| formula | space group | system | experiment | method | remark | result |
|---|---|---|---|---|---|---|
| GeSi₂O₆ | C222, #21 | biaxial ε∥ = -0.8%, (001) plane | - | r²SCAN | - | E_strained − E_unstrained 0.727 meV atom⁻¹; average of the two in-plane principal stresses (tension taken as positive) -1.005 GPa |
| LiBiO₃ (lithium bismuthate) | R3̄c, #167 | - | - | SevenNet-0 (machine-learned potential) | - | softest optical mode frequency at q = 0 (negative if unstable) -166.2 cm^-1 |
| CrAgTe₂ | R3m, #160 | - | - | r2SCAN+rVV10 | - | magnetic moment per atom 0.75 μB per atom |
| C14 Os₂Hf | - | uniaxial [112̄0] strain of +0.75% | - | r²SCAN | - | mean strain normal to the load axis -0.243 % |
| ordered Mg₀.₅Zn₀.₅O | R3m, #160 | biaxial ε∥ = -1%, (101̄0) plane | - | rigid-ion Morse (force field) | - | E_strained − E_unstrained 1.196 meV atom⁻¹; average of the two in-plane principal stresses (tension taken as positive) -1.615 GPa |
| B2 ruthenium monoaluminide | Pm3̄m, #221 | (001) biaxial strain, ε∥ = +3%, ε⊥ = 0 | - | GGA-PBE | without LO-TO splitting | highest-frequency Γ mode without LO–TO splitting 276 cm^-1 |
| WTiZrSi₆ | P2, #3 | (001) biaxial strain, ε∥ = +1.5%, ε⊥ = 0 | - | GGA-PBEsol | - | calculated band gap Eg 0.00 eV |
| Ni₃Fe₂Mn | C2/m, #12 | - | - | BLYP | - | magnetic moment per atom 1.55 μB per atom |
| AlScY₂O₆ | P6̄m2, #187 | - | - | GGA-PBEsol | - | static dielectric constant 18.6 |
| ZrSrO₂Te | P4/mmm, #123 | - | - | MACE-MPA-0 (machine-learned potential) | without LO-TO splitting | highest-frequency Γ mode without LO–TO splitting 285 cm^-1 |
| Zn₂CdMgTe₄ | Cm, #8 | biaxial ε∥ = -1.5%, (001) plane | - | GGA-PBEsol | - | atomic volume 30.1 Å3/atom |
| Cd2AsF | P-6m2 | - | - | GGA-PBE | - | calculated band gap Eg 0.00 eV |
| Na₂CO₃ (disodium carbonate) | C2/m, #12 | biaxial ε∥ = +1%, (010) plane | - | r²SCAN | doubtful | harmonic mean of the directional hole effective masses 2.957 m_e |
| Sn₂AgAu | P6̄m2, #187 | - | - | PET-OMat-S (machine-learned potential) | - | GH 13.15 GPa; E_Hill 36.83 GPa; elastic modulus C11 72.64 GPa; elastic modulus C12 61.01 GPa; elastic modulus C13 45.60 GPa; elastic modulus C33 105.8 GPa |
| HfGeSi₂O₈ | Pmmm, #47 | - | - | SevenNet-0 (machine-learned potential) | - | atomic volume 9.7 Å3/atom |
| In₂GaSb₂Bi | Imm2, #44 | ε = -4.5% along [001], all other strain components zero | - | DFT-LDA | doubtful | E_strained − E_unstrained 13.93 meV atom⁻¹ |
| Cu₂YPS₂ | I4/mmm, #139 | - | - | GGA-PBEsol | - | density of electronic states g(E) within roughly 0.2 eV on either side of the Fermi level 0.852 states/eV per atom |
| ThRu2Sn2 | I4/mmm | on the lattice of ThRu2Ge2 | - | r²SCAN | - | density of electronic states g(E) within roughly 0.2 eV on either side of the Fermi level 0.406 states/eV per atom |
| Cd₂BaP₂ | P3̄m1, #164 | cell parameters taken from BaCd₂As₂ | - | GGA-PBEsol | - | GH 30.55 GPa; E_Hill 73.31 GPa; elastic modulus C11 84.38 GPa; elastic modulus C12 16.21 GPa; elastic modulus C13 20.98 GPa |
| VCd₂AsO₇ | C2/m, #12 | sheared by +3.6% between the [100] and [010] axes | - | DFT-LDA | - | E_strained − E_unstrained 2.595 meV atom⁻¹; shear stress 1.725 GPa |
| ZnLaScO4 | I4mm | - | - | SevenNet-l3i5+D3(BJ) (machine-learned potential) | without LO-TO splitting | highest-frequency Γ mode without LO–TO splitting 696 cm^-1 |
| CdAl₂O₄ (cadmium aluminum oxide) | R3m, #160 | - | - | HSE06@PBE | - | calculated smallest direct gap 4.316 eV |
| CaFe2Ga6Al3 | P6/mmm | - | - | GGA-PBE | - | unit cell dimension a 8.100 Å; unit-cell parameter c 3.575 Å |
| cubic barium metatitanate | - | - | band gap 3.41 eV (thermal gap from high-temperature equilibrium conductivity (above 600 C), conductivity minimum vs PO2) | GW (G₀W₀@PBEsol) | - | calculated band gap Eg 3.11 eV |